Computed values

DFT-PBEsol gives the band of the bend of OH bonded to Si (mixed with the Si-O stretch of OH bonded to Si; motion of the slab's own bonds; the lower in wavenumber of 2 such; one mode per cell) at the reacting site before the step O-SiMe3* + Si2Cl6 → O-Si(SiCl3)Cl2* + SiMe3Cl (earlier: SiMe3(NMe2) binds at O-H and loses NMe2 as HNMe2; SiCl3 = trichlorosilyl) on α-cristobalite SiO₂(101) with a single-silanol density of 4.9 nm⁻² (simulation cell of 1.6 nm²) (remark: such values missed their lab check in r2SCAN+rVV10) an ω_harm of 873 cm⁻¹.